Simulation summary

CdZn2S3 (space group P3m1), Cu substituting for Cd, 1 in 4 / HSE06 hybrid DFT / calculated gap between filled and empty levels: 0.000 eV
Co3Zn2O8 (space group P63mc), Mg_Zn (4-fold site), 1 in 4 / GGA-PBEsol / calculated gap between filled and empty levels: 0.069 eV
ordered InP0.5As0.5 (space group P3m1), Ge_P, 25% Ge / GGA-PBE / calculated gap between filled and empty levels: 0.000 eV
trigonal Te, neutral C_i, 27-atom cell / r²SCAN+D3(BJ) / calculated gap between filled and empty levels: 0.000 eV
Sn2PtS4Se2 (space group P-3m1), Br_S (next to 3 Sn), 1 in 16 / r²SCAN+rVV10 / calculated gap between filled and empty levels: 0.000 eV
Ge3Si (space group P3m1), As substituting for Si, 1 in 9 / GGA-PBE / calculated gap between filled and empty levels: 0.000 eV
Ba2CoO4 (space group Pnma), Pt_Co, 1 in 4 / HSE06 hybrid DFT (remark: not the ground state) / calculated gap between filled and empty levels: 0.000 eV / net spin moment of the cell: 13 μB / largest spin moment on one atom: 3.039 μB
Zn2TiO4 (space group P4122), Ga substituting for Zn (4-fold site), 1 in 8 / GGA-PBE / calculated gap between filled and empty levels: 0.000 eV
Ge2Si (space group F222), As substituting for Ge (next to 4 Si), under -1% of biaxial strain in the (110) plane ({100} on the underlying cubic axes), 12.5% As / GGA-PBEsol / calculated gap between filled and empty levels: 0.000 eV
ordered Si0.5Ge2.5N4 (space group Pm), C_N (site 5 of 8), 1 in 16 / PBE0@PBE / calculated gap between filled and empty levels: 2.754 eV / net spin moment of the cell: 1 μB / largest spin moment on one atom: 0.247 μB
ordered Ge0.2Si0.8 (space group Cm), neutral v_Si (site 2 of 5), 30-atom cell / GGA-PBEsol / calculated gap between filled and empty levels: 0.000 eV
Mg2CdO3 (space group C2/m), P_O (next to 2 Cd and 4 Mg), 8.33% P / GGA-PBEsol / calculated gap between filled and empty levels: 0.000 eV
In6PAs5 (space group Cm), neutral In_As (site 4 of 5), 36-atom cell / GGA-PBEsol / calculated gap between filled and empty levels: 0.000 eV
ordered Sn0.1Si0.9 (space group R3m), Al_Sn, 1 in 4 / r²SCAN+rVV10 (remark: doubtful: the moment doesn't fit the electron count, so bands are partly filled on this k-mesh) / calculated gap between filled and empty levels: 0.000 eV
rock-salt SnTe (space group Fm-3m), Sb_Te, 1 in 16 / mBJ / calculated gap between filled and empty levels: 0.000 eV
Si15P (space group F-43m) / GGA-PBE / calculated gap between filled and empty levels: 0.000 eV